Calculated properties

Task: estimate the PBEsol on rescaled r²SCAN geometries result for an unsupported nanowire of diameter 0.85 nm with its axis along [111], made of Cu [#225] (periodic cell of 31 atoms, current parallel to the wire, at 300 K) (remark: not checked against measurements).
Answer: ballistic conductance 8.38 G₀, ballistic conductance per cross-sectional area 1.14 ×10¹⁵ S/m², ratio to the bulk's ballistic conductance per area 1.02 and ratio to the bulk's conductivity (at the same constant relaxation time) 0.596

Q: What does DFT-r2SCAN give for Ni solute at the Rh Σ5(310)[001] STGB (fcc) (substitutional at Rh site, 4.38 solute atoms/nm²)?
A: The shortest Ni-Rh distance is 2.35 Å, the Bader charge of the Ni solute is 0.21 e and the expansion normal to the boundary, relative to the clean one is -0.13 Å.

Q: What does r²SCAN-D4//ωB97X-D3(BJ) give for the polar dissociation of an isolated RuCl2(CO)3 molecule to RuCl(CO)3⁺ and Cl⁻ by electron impact (remark: not checked against measurements)?
A: The thermochemical threshold energy at 0 K is 7.56 eV.

Q: What does one-shot HSE06 on r²SCAN+rVV10 orbitals and geometries give for an unsupported (100) nanosheet comprising 6 cationic layers of antipolar Pbca-ZrO2 (NH3 adsorbed on both surfaces at 2 per 27 Å² each, indexed to lattice parameters 10.1, 5.3 and 5.1 Å) (remark: not checked against measurements; sensitive to the arrangement of H; the k-mesh can miss a band edge)?
A: The ionisation energy (mean of both faces) is 5.40 eV.

Task: estimate the HSE06 on r²SCAN geometries result for an O vacancy holding two H (charge +1; as one H on metal and a hydroxyl; the missing O was bonded to 3 Ga; nearest metals Ga at 1.8 Å, Ga at 1.9 Å, Ga at 2.3 Å, Zn at 2.8 Å and Ga at 3.0 Å) in a-Ga-Zn-O (cation ratio Ga:Zn = 5:1) (remark: not checked against measurements; a learned potential made the glass; this form is never the stable one in HSE06).
Answer: standard deviation of the whole ESR pattern from In, Ga and H hyperfine splittings 121.2 mT, standard deviation of the whole ESR pattern from In, Ga and H hyperfine splittings (without the nucleus that adds most) 4.5 mT and participation ratio of the spin (as a share of a cell of about 170 atoms) 0.024

Task: estimate the LAK + Boltzmann transport with a constant mean free path result for Heusler MgNi2In (structure optimized with r2SCAN) (remark: the same calculation in r2SCAN missed its lab check; the mean Hall coefficient's sign depends on the scattering that is assumed).
Answer: ordinary weak-field Hall coefficient at 295 K (negative if electron-like) 0.119 ×10⁻¹⁰ m³/C

Task: estimate the DFT-PBEsol result for the band of the umbrella of CH3 bonded to Si (9 modes per cell) on CH3–Si(111) with one CH3 on every atop site (1.2 nm² surface cell) (remark: not checked against measurements).
Answer: infrared intensity (per cell, field normal to the surface) 60 km/mol

Q: What does LAK on r²SCAN geometries give for an O atom (bonded to 3 In and 1 Zn; 2.54 Å from the defect) at interstitial H (charge -1; as H on metal; nearest metals Zn at 1.6 Å, Zn at 1.7 Å, In at 2.7 Å, Zn at 2.7 Å and In at 2.8 Å) in a-In-Zn-O (cation ratio In:Zn = 1:3) (remark: such values missed their lab check; a learned potential made the glass; usually not the lowest form at this charge)?
A: The quadrupole coupling C_Q of ¹⁷O is -1.54 MHz.

Q: What does DD-PBE0 give for interstitial H in amorphous In-Ga-Zn oxide (In:Ga:Zn = 2:1:1) (mean over sites) (remark: a learned potential made the glass; not checked against measurements; leaves out levels buried in the valence band, so may be too shallow; some of its traps are shallow in r2SCAN, and may ionise in a larger cell)?
A: The filled Kohn-Sham defect level relative to the conduction band minimum (charge -1, as a hydroxyl beside two trapped electrons) is -1.54 eV.

Task: estimate the r²SCAN+rVV10 result for the reaction H2 → H* + H* (on the surface's metal atoms) on bare tetragonal W2N(001), of the β-Mo2N type (surface cell area 1.46 nm²) (remark: the slab has a lower form).
Answer: Bader charge of the reacting W atom at the transition state 1.12 e

Q: What does LC-ωPBE-D3(BJ)/SMD//B3LYP-D4 give for the aqueous cleavage of the Si-O bond of Si(OH)-O at a corner of the cube Si8O12, whose other corners bear H (a cluster model of SiO2) by HF (associative attack at 1 molar etchant, with 3 more water molecules included explicitly) (remark: this method missed its lab check; the change with temperature is unreliable)?
A: The log10 of the Eyring rate per bond in s⁻¹ (80 °C, 1 mol/L of etchant) is 2.2.

Task: estimate the HSE06-D3(BJ)//r²SCAN+rVV10 result for the reaction HfCl3* + F* + SiCl4(g) → HfCl4* + SiFCl3(g) at a top Hf atom (originally bonded to already come out onto the surface, 6.3 Å from its site, and has 6 F) on fluorinated (-111) surface of monoclinic HfO2 with 18.3 F atoms per nm² (rebuilt surface geometry, in-plane cell area 1.31 nm²) (remark: not checked against measurements; a state may be metastable; includes a rearrangement of the surface; the surface has many rebuilt forms, and lower ones may exist; the surface is metastable, as it has a lower form).
Answer: reaction energy of the ligand's uptake -0.07 eV

Q: What does optB88-vdW//rev-vdW-DF2 give for CH2N* dissociation to CH2* + N* on the CoAl(110) surface exposing both Al and Co (remark: the same calculation in rev-vdW-DF2 missed its lab check)?
A: The activation barrier from the adsorbed reactant is 1.85 eV.

Q: What does DFT-r2SCAN give for Cl at the coincidence interface of Cu(001) with TiN(001) (substituting on the most compressed Cu site, one solute atom per 0.83 nm², matched at 13:9 surface cells, rotated by 33.7°, TiN strained by 1.5% and 1.5%) (remark: not checked against measurements; an idealized interface, with no sites tried inside the TiN)?
A: The segregation energy from a substitutional site in bulk Cu (negative if bound) is -0.52 eV.

Task: estimate the DFT-r2SCAN result for an O atom (bonded to 1 In and 2 Ga; 2.83 Å from the defect) at interstitial H (charge -1; as a hydroxyl; nearest metals Zn at 2.2 Å, In at 2.5 Å, In at 2.6 Å, Ga at 2.7 Å and Zn at 2.7 Å) in amorphous In-Ga-Zn-O (In:Ga:Zn = 2:2:1) (remark: not checked against measurements; a learned potential made the glass; metals trap two of the electrons, and in HSE06 such forms are almost never as stable as charge +1; includes a lasting rearrangement of the glass; without the cell's charged background, about 0.2 eV higher per unit of positive charge; with the core hole its sign may differ).
Answer: initial-state O 1s binding-energy shift (relative to its element's mean in the defect-free film) 0.23 eV and initial-state O 1s binding-energy shift (relative to the same atom without the defect) 0.10 eV

Task: estimate the harmonic transition-state theory on rev-vdW-DF2 result for the reaction cyclo[CH2CH2CH2CHCHCH]* → chd* + H* on Al-terminated RuAl(100) (chd: 1,3-cyclohexadiene) (remark: this method missed its lab check on barriers).
Answer: log10 of the forward rate constant in s⁻¹ (200 °C) 1.6, log10 of the forward rate constant in s⁻¹ (300 °C) 3.6, log10 of the forward rate constant in s⁻¹ (400 °C) 4.9 and log10 of the backward rate constant in s⁻¹ (300 °C, per site at unit coverages) 3.9

Q: What does collision-limit rate theory on ωB97M-V//ωB97X-D3(BJ) give for the gas-phase ligand-exchange reaction MoO2Br2 + Al(CH3)2Cl → MoO2BrCl + Al(CH3)2Br (remark: not checked against measurements; no saddle was found, and the real rate may be far lower)?
A: The log10 of an upper bound on the reaction probability per collision (100 °C, high-pressure limit) is -0.6, the log10 of an upper bound on the reaction probability per collision (200 °C, high-pressure limit) is -0.5, the log10 of an upper bound on the reaction probability per collision (300 °C, high-pressure limit) is -0.4 and the log10 of an upper bound on the reaction probability per collision (400 °C, high-pressure limit) is -0.4.

Task: estimate the r²SCAN+rVV10 result for dicarbonyl(methylcyclopentadienyl)(nitrosyl)molybdenum adsorbed on a full inhibitor layer of aniline (bound by aniline + OH* → C6H6N* + H2O; 4.5 per nm²) on amorphous Al2O3 with 7.2 OH per nm² (1.11 nm² cell) (remark: one patch of a glass that a learned potential made; the slab has a lower form).
Answer: shortest distance from the molecule's Mo to an inhibitor's H 3.15 Å, height of the precursor's Mo above the undisturbed layer's top heavy atom 3.1 Å and net Bader charge of the adsorbed molecule -0.01 e

Q: What does rev-vdW-DF2 give for SF4 on Ir(111) precovered with 0.25 ML O in fcc sites, (2×2) cell (molecular adsorbate, areal density 0.98 nm⁻²) (remark: at best metastable, as a reacted form is lower in r2SCAN+rVV10)?
A: The shortest bond from adsorbate S to surface Ir is 2.29 Å.

Task: estimate the ωB97X-D3(BJ) result for the gas-phase addition reaction of WOCl4 with SiH2Cl2 giving W(SiH2ClO)Cl5.
Answer: reaction entropy at 298 K and 1 bar -159.9 J/(mol K) and zero-point contribution to the reaction enthalpy 3.6 kJ/mol

Task: estimate the transition-state theory on r²SCAN+rVV10 (no better than guessing on published processes) result for the initial uptake of bis(ethylbenzene)molybdenum after the inhibitor aniline (100 Pa; a layer with a one-molecule gap in each cell wherever it stays) on bare TiN(100) versus amorphous Al2O3 with 7.2 OH per nm² (precursor at 10 Pa) (remark: this method missed its lab check on sticking probabilities; first steps on ideal surfaces, not a film's selectivity; one patch of a glass that a learned potential made; the slab has a lower form; this approach missed its lab check on selectivity; uptake on TiN(100) is rough).
Answer: log10 of the uptake rate on TiN(100) over that on Al2O3 (150 °C) -6.0

Q: What does ωB97M-V//ωB97X-D3(BJ) give for C2H6 → CH3 + CH3 (gas phase) (parent molecule: ethane) (remark: not checked against measurements)?
A: The bond dissociation energy at 0 K is 3.84 eV.

Q: What does rev-vdW-DF2 give for the band of the Mo-Cl stretch of Cl bonded to Mo (one mode per cell) at the reacting site after the step N-H* + MoO2Cl2 → N-MoO2Cl* + HCl on AlN(10-10) surface with each top-layer Al capped by one NH2 and each top-layer N by one H (0.9 nm² surface cell) (remark: the product may have lower forms)?
A: The mean length of the stretching bonds is 2.390 Å.

Task: estimate the B3LYP-D4/C-PCM result for the intermediate in the aqueous oxidation of the Si-Si bond of Si(OSiH3)2(SiH3)-SiH3 (a cluster model of silicon under its native oxide) by HO2⁻ (3 further explicit waters, etchant at 1 mol/L, multistep oxidation; at this point: adduct).
Answer: Si-Si distance (bond to the leaving group) 2.363 Å

Q: What does HISS give for a Ta_{Si} center in 4H-SiC (quasi-cubic Si site, spin moment 1 μB in charge state 0 and 2 μB in charge state -1) (remark: such values missed their lab check)?
A: The emission width at 0 K (hole capture at charge -1) is 0.32 eV.

Q: What does B2GP-PLYP-D3(BJ)//ωB97X-D3(BJ) give for the gas-phase electron-impact dissociative ionization NSi2H6 + e⁻ → H⁺ + SiH3NSiH2 + 2e⁻ (parent molecule: disilylaminyl radical) (remark: not checked against measurements)?
A: The thermochemical threshold energy at 0 K is 15.18 eV.

Task: estimate the transition-state theory with Eckart tunneling on CCSD(T)//ωB97X-D3(BJ) result for the abstraction InF3(g) + CH3(g) → InF2(g) + CH3F(g) (remark: this method's rates of abstraction were about tenfold off measurements; its basis overbinds saddles with such heavy atoms, so the barrier is probably too low).
Answer: log10 of the rate constant in cm³ molecule⁻¹ s⁻¹ (100 °C, high-pressure limit) -23.3, log10 of the rate constant in cm³ molecule⁻¹ s⁻¹ (200 °C, high-pressure limit) -20.9, log10 of the rate constant in cm³ molecule⁻¹ s⁻¹ (300 °C, high-pressure limit) -19.3 and log10 of the rate constant in cm³ molecule⁻¹ s⁻¹ (400 °C, high-pressure limit) -18.1

Task: estimate the ωB97X-D3(BJ) result for gaseous Ir(acac)(CO)⁻ (doublet, anion of: (acetylacetonato)(carbonyl)iridium).
Answer: shortest Ir-O distance (center to ligand) 2.122 Å, longest Ir-O distance (center to ligand) 2.344 Å, Ir-C distance (center to ligand) 1.779 Å, smallest C-Ir-O angle 106 degrees, largest C-Ir-O angle 171 degrees and O-Ir-O angle 82 degrees

Task: estimate the rev-vdW-DF2 result for the surface reaction AlH(CH3)2Br_ads → AlH(CH3)Br_ads + CH3_ads on Al3Ti(110), Al termination (remark: this method missed its lab check; the saddle is mainly another motion than the bond's breaking).
Answer: activation barrier from the adsorbed reactant 0.24 eV

Task: estimate the r²SCAN+rVV10 result for SiH2(NEt2)2 adsorbed on bare bixbyite Y2O3(111) (coverage 0.52 per nm², intact).
Answer: shortest bond from adsorbate N to surface Y 2.68 Å, shortest bond from adsorbate H to surface Y 2.27 Å, shortest bond from adsorbate Si to surface O 1.72 Å, largest change in Si-N bond length on adsorption 0.150 Å, largest change in Si-H bond length on adsorption 0.131 Å and largest change in C-N bond length on adsorption 0.020 Å

Task: estimate the PBE0-D3(BJ)//ωB97X-D3(BJ) result for the gas-phase electron–CH2ClBr collision process yielding the CHClBr⁺ fragment ion, a neutral H atom and 2 free electrons.
Answer: thermochemical threshold energy at 0 K 12.13 eV

Q: What does rev-vdW-DF2 give for 3-atom Ni cluster on α-SiO2(101) (cristobalite) with a surface F density of 4.9 nm⁻² (lowest-lying isomer found, unreacted with the support) (remark: the same calculation in r2SCAN+rVV10 missed its lab check; an atom lies within the surface; rests on an intact structure that is metastable against reacting with the surface)?
A: The energy per atom relative to the bulk metal is 2.73 eV.